First-principles data

## BaNi2P2 in #139
MACE-MPA-0 (machine-learned potential) results
energy of formation: -0.80 eV/atom

## LaYRh2As2 in #25, (2+2) SL
LAK results
remark: doubtful: it includes the strain energy of another functional's geometry
energy of formation: -1.18 eV/atom

## ordered Hf1.5Zr0.5CN in #6
LAK results
remark: doubtful: it includes the strain energy of another functional's geometry
energy of formation: -1.50 eV/atom

## Li4BaNaSi2 in #25, (1+1) SL
PBE+D3 results
remark: doubtful: it includes the strain energy of another functional's geometry
energy of formation: -0.19 eV/atom